Calculated properties

| compound | space group | case | functional | remark | mean electron mass [m_e] | expt. |
|---|---|---|---|---|---|---|
| CdI2-type HfS₂ | - | - | r²SCAN | - | 0.58 | - |
| spinel ZnIn2O4 | Fd-3m | - | AM05 | - | 0.17 | - |
| Bi3SbTe6 | Cm | sheet, 1 layer | LDA | - | 0.09 | - |
| GeTi2SnO8 | R3m | - | PBEsol | - | 1.76 | - |
| In₂ScGaAl₄O₁₂ | P1, #1 | - | PBEsol | doubtful: it relaxed to a cell whose proportions differ from the given one's by over 8% | 0.33 | - |
| LuInScAlO₆ | R3, #146 | - | BLYP | - | 0.44 | - |
| ordered AlP₀.₅As₀.₂₅Sb₀.₂₅ | Pm, #6 | - | r²SCAN | - | 0.31 | - |
| alpha-HgI₂ | P4₂/nmc, #137 | - | PBE+D3(BJ) | - | 0.18 | HgI2 (phase not stated): electron mass 0.36 m_e (in the basal plane, polaron mass, at 5 K or lower, cyclotron resonance) |